Simulation summary

A neutral V_Tl center in TlSbO₃ (R-3) (30-atom supercell, referenced to the pure elements) was studied in GGA-PBEsol, where its ΔEf equals 2.61 eV.
A neutral V_Ge center (12-fold site) in Sc₁₀Ge₄N₃ (I4/mmm) (34-atom supercell, referenced to the pure elements) was studied in PET-OMat-S (machine-learned potential), where its ΔEf equals 3.34 eV.
A neutral La_Al center in La₂Ru₂Al (Immm) (35-atom supercell, referenced to the pure elements) was studied in r²SCAN, where its ΔEf equals 1.02 eV.
Within SG4, a neutral V_Ga center (site 4 of 5) in InGa₅P₂As₄ (Pmm2) (24-atom supercell, referenced to the pure elements) (remark: doubtful: it includes the strain energy of another functional's geometry) is found to have a ΔEf of 3.07 eV.
A neutral V_Sr center in ordered SrPd₂Ga₁.₅Al₀.₅ (P-4m2) (40-atom supercell, referenced to the pure elements) was studied in MS-B86bl (remark: doubtful: it includes the strain energy of another functional's geometry), where its ΔEf equals 3.06 eV.
A neutral Na vacancy in Na2ThAs2 (P-3m1) (45-atom cell, from the pure elements) was studied in LDA (remark: doubtful: it includes the strain energy of another functional's geometry), where its ΔEf equals 1.88 eV.
Within r2SCAN+rVV10, a neutral O vacancy (next to 1 Fe) in YFe2O4 (C2/m) (28-atom cell, from the pure elements) (remark: doubtful: it includes the strain energy of another functional's geometry) is found to have a ΔEf of 4.24 eV.
A neutral V_Se center (4-fold site) in KCu₃Se₂ (C2/m) (36-atom supercell, referenced to the pure elements) was studied in PET-OMAD-S (machine-learned potential), where its ΔEf equals 2.10 eV.